Q: What does LDA give for Hf₂S₂SeTe (P3m1, trigonal)?
A: The D(E) averaged from about 0.2 eV below to about 0.2 eV above EF is 0.332 states/eV per atom.

Task: estimate the PET-OMat-S (machine-learned potential) result for PtPdSi (P4̄3m, cubic).
Answer: bulk modulus K 172 GPa

Task: estimate the PET-OMAD-S (machine-learned potential) result for Ag₃Cu₃In₂ (Pm, monoclinic).
Answer: formation energy from the elements 0.01 eV per atom

Q: What does GGA-PBEsol give for AlB2-type TiB₂ (P6/mmm, hexagonal) (at 8 GPa)?
A: The relative change in volume ΔV/V0 is -2.833 %.